DFT results

Within PBE, ilmenite-type MnGeO3 in R-3 (+2.4% biaxial strain in the (0001) plane, other dimensions held) is found to have a magnetization M of 0.00 μB/atom.

MnS in Cmc21 (ε_[001] = -1%, uniaxial) was studied in PBEsol, where its magnetization M equals 0.00 μB/atom.

Within SCAN, MnCoSi in P63/mmc is found to have a magnetization M of 1.12 μB/atom.

CuCo2CrO4 in C2/m (under biaxial strain of +0.5% in the (001) plane) was studied in LDA, where its magnetization M equals 0.51 μB/atom.